Calculated properties

formula, space group, case, theory, remark, result
"diamond(100)-(2×1), with one H on each dimer atom, after adsorbing 7.9 O per nm²", -, "reaction O(g) → O(surface), lateral cell area of 1.01 nm²", HSE06//r²SCAN+rVV10, r2SCAN+rVV10 missed its lab check on metals, average reaction energy from zero to this coverage -4.49 eV
clean Ge(001)-(2×1) surface, -, "band of the scissor of AsH2 bonded to Ge (one mode per cell) at the reacting site after the step AsH3(g) → AsH2* + H* (at the two atoms of one dimer (bare Ge and bare Ge)), lateral cell size 2.6 nm²", r²SCAN+rVV10, the product may have lower forms, ω_harm 974 cm-1; harmonic band position after H → D exchange 693 cm-1
the first intermediate in the aqueous cleavage of the Sn-O bond of Sn(OH)3-OSn(OH)2CH3 (a cluster model of a tin-oxo resist) by HF2⁻, -, "3 further explicit waters, etchant at 1 mol/L, a path on which the metal first binds the new group; at this point: with the bond whole and a new group other than water on the metal", ωB97M-V/SMD//B3LYP-D4, -, Wiberg bond index of the Sn–O bond to the leaving group 0.35; charge of the central Sn in Knizia's intrinsic atomic orbital scheme 1.96 e; IAO atomic charge on the departing O atom -0.85 e; Wiberg bond order (WBO) of the new tin–fluorine bond 0.43
SiO2 on Si0.5Ge0.5(001) strained to Si, -, "Si dangling bond (backed by two Si and one Ge, a model of the Pb1 centre) near the interface, 1.0 Å into the Si0.5Ge0.5 from interface 1, total charge 0, reaction: Si• + HF → Si-F + H", HISS, "one path at one site in one model; the released atom ends up bonded, not free; not checked against measurements", reaction energy ΔE_r (E_FS − E_IS) 0.31 eV
tetragonal (P4mm) PbZr0.5Ti0.5O3(001) sandwiched between short-circuited Cu(001) electrodes, -, "16 cation planes thick, ending in (Zr,Ti)O2 below and PbO above, ordered alloy, fcc Cu strained to fit the film, single domain, polarized away from the top interface, planes counted from the interface that the polarization points away from", r²SCAN+rVV10, not checked against measurements; an interface reacted, out-of-plane component of the cation–anion relative polar displacement for cation layer 13 0.45 Å; out-of-plane component of the cation–anion relative polar displacement for cation layer 14 0.34 Å; out-of-plane component of the cation–anion relative polar displacement for cation layer 15 0.42 Å; out-of-plane component of the cation–anion relative polar displacement for cation layer 16 0.37 Å
"aqueous conversion of [Hg(C2H3O2)2(H2O)2] (distorted seesaw, singlet, ligand bound by 2 carboxyl O) to [Hg(C2H3O2)2] (linear, singlet, ligand bound by 2 carboxyl O)", -, "balanced by liquid water; ligand, in any protonation state: acetate", ωB97M-V/SMD//B3LYP-D4 with no outer waters, not checked against measurements, ΔG⦵ at 25 °C -9.9 kJ/mol
Sn substituting for Ir at the Σ3 (111)[1-10] symmetric tilt grain boundary in CsCl-type IrAl, -, "most stable site, one solute atom per 0.62 nm²", r²SCAN, -, shortest Sn–Ir interatomic distance involving the solute 2.52 Å; shortest Sn–Al interatomic distance involving the solute 2.72 Å; Bader charge on the Sn solute atom -0.17 e; V_Voronoi of the Sn solute 17.1 Å3
SrTiO3 in the cubic Pm-3m structure with 12.5% of the Ti atoms replaced by Ce (2.1×10²¹ cm⁻³), -, "periodic array of neutral dopants, at the undoped r2SCAN lattice, site symmetry m-3m", r²SCAN, not checked against measurements; forms that distort the whole host were lower, average distance from Ce to its nearest neighbors 2.085 Å; Ce off-center displacement 0.00 Å; mean nearest-neighbour distance at the substitution site in the pristine host 1.953 Å
hydroxylated (-111) face of monoclinic-phase ZrO2 bearing 4.5 bridging OH groups per square nanometer, -, "N atom (in C4H13N2Si; bonded to 2 C and Si, and to Zr of the surface) of the adsorbed product of the step O-H* + SiH(NMe2)3 → O-SiH(NMe2)2* + HNMe2, 0.75 nm⁻² coverage", r²SCAN ΔSCF on r²SCAN+rVV10 geometries, "its lab check passed, but had no case like this; the product may have lower forms", "N 1s BE (vs. E_vac of the adsorbate-free surface, one-point calibration to experiment) 403.77 eV"
single interstitial Zn atom in a-SrTiO3, -, E_F = (E_VBM + E_CBM)/2, DD-PBE0 on r²SCAN geometries, not checked against measurements; a learned potential made the glass, equilibrium charge state 2 e
Br-terminated Si(100)-(2×1) (one Br per dimer atom), -, "etch step (*Si)2(*SiBr)SiBr + H2O(g) → (*Si)2(*SiBr)Si(OH) + HBr(g) (H2O replacing Br), periodic slab with a lateral area of 1.18 nm²", HSE06-D3(BJ)//r²SCAN+rVV10 with a CCSD(T) cluster correction, r2SCAN+rVV10 missed its lab check on barriers; a higher saddle may lie on the way; the saddle covers only a later part of the step; the saddle covers only part of the step; the saddle may be that of another motion, reverse barrier from the adsorbed products 0.71 eV
SiBr3I adsorbed on Si-terminated Mo5Si3(110), -, -, r²SCAN+rVV10//rev-vdW-DF2, the same calculation in rev-vdW-DF2 missed its lab check on binding energies, "G_ads (harmonic), 10 Pa, 200 °C 0.56 eV; G_ads (harmonic), 10 Pa, 300 °C 0.82 eV; G_ads (harmonic), 10 Pa, 400 °C 1.08 eV"
4H-SiC, P63mc, "B on C's site next to S on C's site, 4H polytype, charge -1, on the C site with 4 Si at 1.88 to 1.90 Å and the C site with 4 Si at 1.89 Å", r²SCAN, -, net Bader charge of one silicon atom located 3.6 Å from the centre of the defect 2.00 e; net Bader charge of one carbon atom located 3.9 Å from the centre of the defect -2.74 e; mean Bader charge per atom for 3 C atoms lying 4.1 Å from the defect center -2.76 e; net Bader charge of one carbon atom located 4.5 Å from the centre of the defect -2.81 e; net Bader charge of one carbon atom located 4.7 Å from the centre of the defect -2.73 e; net Bader charge of one carbon atom located 5.6 Å from the centre of the defect -2.73 e
α-cristobalite SiO2(101) with 4.9 single silanols per nm², -, "etch step (*NH)Si(CH3)3 + HCl(g) → *NH2 + SiCl(CH3)3(g) (HCl breaking the last Si-N back bond), 1.63 nm² cell", r²SCAN+rVV10, this method missed its lab check on barriers; a higher saddle may lie on the way; the saddle covers only a later part of the step; the saddle covers only part of the step, reverse barrier from the adsorbed products 0.94 eV
clean AlSb (110) facet, -, "neutral Be atom on Al's site, 1.61 nm² slab cell", r²SCAN+rVV10, this method missed its lab check; may include the trapping of the dopant's carrier, "total-energy difference E_surface layer − E_6th layer -0.16 eV; E_seg (layer 6 → layer 2), negative if favorable 0.04 eV; E_seg(6→3), negative = favourable -0.01 eV; segregation energy from the sixth to the fourth atomic layer, negative if favourable -0.01 eV"
slab of GaN with Si3N4-covered polar faces, -, Si atom (bonded to 2 N at 1.64 to 1.66 Å and 1 Si at 2.26 Å; 1.7 Å from the defect's centre; 4.6 Å into the amorphous Si3N4 from the interface at the Ga face (0001) of GaN) at an N vacancy (charge +1; 5.1 Å into the amorphous Si3N4 from the interface at the Ga face (0001) of GaN) in a stack, PBEsol ΔSCF on HSE06 geometries, atoms' shifts narrowly missed their lab check; one small model of the interface; includes a wider rearrangement of the stack; atoms move off their sites; a lower structure may be missing; the frozen core made Si's shifts 12% too large in test molecules, "Si 2p core-level shift with respect to the mean binding energy in the interior of a-Si3N4 without the defect -0.37 eV; initial-state (IS) core-level shift ΔE_IS of Si 2p, with the mean binding energy inside the defect-free amorphous Si3N4 taken as zero 0.19 eV; Si 2p final-state shift, referenced to the mean peak position in the interior of the pristine amorphous Si3N4 -0.56 eV"
gaseous Ge(CH2Ph)Cl3, -, name: (benzyl)trichlorogermane, G0W0@ωB97X-D3(BJ)//ωB97X-D3(BJ), -, "vertical ionization energy from occupied level 13 (counted from the HOMO, degenerate levels as one) 17.8 eV; vertical ionization energy from occupied level 14 (counted from the HOMO, degenerate levels as one) 19.5 eV; vertical ionization energy from occupied level 15 (counted from the HOMO, degenerate levels as one) 20.0 eV"
NiF2(110) surface, -, "top Ni atom (originally bonded to 5 F) carrying 2 NMe2 (the surface has 2 F fewer), lateral cell area of 1.20 nm²", r²SCAN+rVV10, -, "atomic charge of Ni from Bader analysis 1.18 e; Q_Bader(ligands, total) -0.87 e; outward displacement of the Ni atom 1.94 Å; bond length from the Ni atom to its nearest bonded surface atom 1.98 Å; number of bonds anchoring the nickel atom to the surface that remain 2"
oxidation of the Si–H bond in the silicon cluster model Si(SiH3)F2–H by ClO⁻ in aqueous solution, -, "alternative path (not the lowest found) via multi-step oxidation, 3 extra explicit waters, 1 M etchant", ωB97M-V/C-PCM//B3LYP-D4, "this method missed its lab check; rough, as a constrained structure stands in for a saddle; only the oxidant's O transfer was searched, and its Cl transfer may be much faster", Gibbs energy of activation at 25 °C taken as the largest increase from the reactants or any preceding minimum 56.1 kJ/mol
unsupported 6-cation-layer Hf0.5Zr0.5O2 (001) slab cleaved from the monoclinic P21/c phase, -, "Hf/Zr planar ordering, 2×1 surface supercell, bare, 2 Nd_Hf and 1 V_O per 53 Å² cell, dopants in the second cation layer at the face that was at the lower vacuum level before doping", one-shot HSE06 on r²SCAN+rVV10 orbitals and geometries, not checked against measurements; the doped film is only metastable; includes a move of the O vacancy to the surface; the k-mesh can miss a band edge; 4f levels left out, ionisation energy at the face with the higher vacuum level before doping 8.78 eV; ionisation potential at the surface with the lower vacuum level before doping 6.95 eV; EA of the face with the higher vacuum level before doping 3.92 eV; electron affinity of the surface that had the lower vacuum level before doping 2.09 eV; computed band gap (counting any surface states) 4.86 eV
H_O in a-InSiO (In:Si = 5:1), -, "Fermi level at the conduction-band minimum, relative to ½O2 and ½H2", HSE06, "a learned potential made the glass; not checked against measurements; some of its traps are shallow in r2SCAN, and may ionise in a larger cell; at some sites another trap is over 1 eV lower", formation energy spread (1σ) over sites at charge -1 0.71 eV
aqueous cleavage of the Si-O bond of Si(OH)2-O in the ring Si(OH)2O(SiH2O)2 (a cluster model of strained SiO2) by two HF, -, "extra explicit H2O: 3, etchant: 1 mol/L, preassociated, mechanism: associative, path: alternative to lowest found", ωB97M-V/C-PCM//B3LYP-D4, this method missed its lab check, Gibbs energy of activation at 25 °C taken as the largest increase from the reactants or any preceding minimum 67.9 kJ/mol
"tantalum interstitial in hydrogenated SiCN glass, 39 at.% hydrogen", -, "total cell charge +2, mean over cells of the lowest-energy site", r²SCAN, the glass is a bond-switching model, electrons lost by Ta according to Bader charge analysis 2.07 e; total magnetic moment 1 μB
O vacancy decorated with NH near the interface of amorphous SiO2 on amorphous InGaZnO4, -, 0.3 Å into the a-SiO2 from interface 1, HSE06, one site in one model; a metastable level; the passivant doesn't stay bonded at the defect; includes a wider rearrangement of the stack; an unsure charge correction; this method missed its lab check, "E(+6/+5) − E_V, with E_V of amorphous InGaZnO4 2.12 eV; E(+5/+4) − E_V, with E_V of amorphous InGaZnO4 0.27 eV; E(+4/+3) − E_V, with E_V of amorphous InGaZnO4 0.71 eV"
a-In–Ga–Zn–O with cation ratio In:Ga:Zn = 2:1:3, -, "Zn atom (bonded to 4 O at 1.94 to 2.05 Å), no defects, quench #6", r²SCAN with semicore states, such values missed their lab check; a learned potential made the glass, C_Q (e²qQ/h) of ⁶⁷Zn 24.8 MHz
bare TiN(100) surface, -, "surface Ti atom (bonded to 5 N, and to F of the adsorbate; 0.1 Å below the adsorbate-free surface's top heavy atom; one of 4 alike) beside the adsorbed product of the step WF5* → WF4* + F* (earlier: WF6 dissociates at its bond to F), 0.86 nm⁻² coverage", r²SCAN ΔSCF on r²SCAN+rVV10 geometries, "its lab check passed, but had no case like this; its calibration, in a metal, may not carry over; the product may have lower forms", "Ti 2p3/2 BE (vs. E_F, one-point calibration to experiment) 454.46 eV"
"dangling bond on nitrogen bridging two silicon atoms, with hydrogen introduced, near the interface of a Si3N4 film on (001)-oriented Si", -, 0.1 Å into the a-Si3N4 from interface 2, r²SCAN, one site in one model; shallow levels aren't counted; a lower structure may be missing, equilibrium charge state for any Fermi level position in the Si gap 0.00 e
transition state of the gas-phase protolysis TiHCpCl2 + H2 → TiH2CpCl + HCl, -, singlet pathway, ωB97X-D3(BJ), -, magnitude of the imaginary wavenumber 79 cm-1; net Hirshfeld charge on the first reactant moiety 0.03 e
Zn_6 on clean rutile TiO2(110), -, "lowest-lying isomer found, unreacted with the support", rev-vdW-DF2, the same calculation in r2SCAN+rVV10 missed its lab check; depends on the slab's thickness, "energy gain per atom on clustering of isolated adatoms (positive if clustering is favorable) 0.34 eV; binding energy of one atom to the rest of the adsorbed cluster, relative to an isolated adatom (positive if bound) 0.29 eV; formation energy per atom relative to the bulk metal 0.48 eV; binding energy per atom relative to free atoms (positive = bound) 0.63 eV; energy cost of dividing into two surface-bound clusters with 4 and 2 atoms 0.10 eV; energy cost of dividing into two surface-bound clusters with 3 and 3 atoms -0.43 eV"
gas-phase abstraction MoH2(EtCp)2 + CH3 → MoH2(cyclo[C(CH2CH2)CHCHCHCH])(EtCp) + CH4, -, -, PBE0-D3(BJ)//ωB97X-D3(BJ), the same calculation in ωB97M-V missed its lab check on activation energies, 298 K activation enthalpy for the doublet channel measured from the separated-reactant asymptote 42.1 kJ/mol
aluminum nitride (AlN), -, "B_Al–N_i center, Cs-symmetric defect, net charge -1", PBEsol at r²SCAN's lattice, -, shortest N–B bond length at the defect 1.476 Å
the gas-phase dissociative ionization e⁻ + NbCl5(SMe2) → NbCl5 + Me2S⁺ + 2 e⁻, -, -, B2GP-PLYP-D3(BJ)//ωB97X-D3(BJ), not checked against measurements, thermochemical reaction threshold ΔE(0 K) 9.51 eV